Simulation summary

CF4 adsorbed on α-cristobalite SiO2(101) with 4.9 Si-CH3 per nm², coverage 0.61 per nm², intact / r²SCAN+rVV10 / net charge of the adsorbed species by Bader partitioning: -0.02 e / change in vacuum level on adsorption: 0.02 eV
gas-phase reaction Zr(NMe2)4(NH3) → Zr(NMe2)4 + NH3 / PBE0-D3(BJ) (remark: not checked against measurements) / bond dissociation energy at 298 K (as an enthalpy): 40.6 kJ mol⁻¹ / entropy of reaction at 298 K and 1 bar: 143 J/(mol K)